At the HSE06 level, the (11-20) surface plane of hexagonal Zr4C2SbS [P-6m2, no. 187] (8.5 Å film) shows a calculated electronic band gap of 0.00 eV. According to HSE06, a (100)-oriented slab of Co2Ge (about 7 Å thick) has a calculated electronic band gap of 0.00 eV. According to LDA, orthorhombic TaAsSe [Immm, no. 71] has a calculated electronic band gap of 0.00 eV. At the WC level, Au3TaS4 [P-43m] shows a calculated electronic band gap of 0.31 eV. At the HSE06 level, tetragonal NdIrSi3 [I4mm, no. 107] shows a calculated electronic band gap of 0.00 eV. At the HSE06 level, monoclinic Cs4RuO4 [C2/m, no. 12] shows a calculated electronic band gap of 1.91 eV. According to PBEsol+DMFT, orthorhombic Ta4TiC5 [Immm, no. 71] has a calculated electronic band gap of 0.00 eV. At the PBEsol level, the (0001) surface of Co2GaGe2 [P-3m1] (14.1 Å film) shows a calculated electronic band gap of 0.00 eV.